First-principles data

compound & space group & system & theory & remark & result \\
\hline
cubic BaSrHfTiO6 & F-43m, no. 216 & - & GGA-PBEsol & - & mean electron effective mass 0.61 electron masses \\
hexagonal FeNbS4 & P-6m2, no. 187 & +1.5% isotropic strain within the (0001) plane & vdW-DF2 & - & density of states within about 0.2 eV of the Fermi level 0.723 states/eV per atom; spin polarisation near the Fermi level -21.88 %; largest spin moment on one atom 1.682 μB \\
tetragonal ZrNbN2 & P4/mmm, no. 123 & uniaxial [100] strain of +1.5% & GGA-PBE & - & density of states within about 0.2 eV of the Fermi level 0.467 states/eV per atom; energy relative to the unstrained cell 2.438 meV/atom; uniaxial stress, positive in tension 4.583 GPa \\
Ba2SrTi3O9 & Pm & +1.2% biaxial strain in the (001) plane & r²SCAN & - & longest distance from Ba to its first shell of neighbours 2.901 Å; strain normal to the (001) plane -1.445 % \\
Sn4Hf3GeN8 & Pm & - & PET-OMat-S (machine-learned potential) & - & volume 16.6 Å³ per atom \\
monoclinic MoFeAl6 & C2/m, no. 12 & +2.4% isotropic strain within the (100) plane & DFT-LDA & - & calculated band gap 0.00 eV \\
orthorhombic NiCdO4 & Amm2, no. 38 & external pressure of 15 GPa & PBE+D3(BJ) & - & volume 9.9 Å³ per atom \\
trigonal Ga3AlAs4 & P3m1, no. 156 & - & GFN1-xTB (tight binding) & without LO-TO splitting & highest zone-center phonon frequency 328 cm⁻¹ \\